Calculated properties

crystal	space group	functional	result
Na2LiRh3O6 (sodium lithium rhodium oxide)	C2/m, #12	DFT (PBE)	mean nearest-neighbour (NN) distance of sodium for a coordination number of 6 2.353 Å; mean nearest-neighbour (NN) distance of lithium for a coordination number of 6 2.319 Å
Na2AgAl3O6 (sodium silver aluminum oxide)	C2/m, #12	DFT (PBEsol)	mean nearest-neighbour (NN) distance of sodium for a coordination number of 6 2.414 Å; mean nearest-neighbour (NN) distance of silver for a coordination number of 6 2.424 Å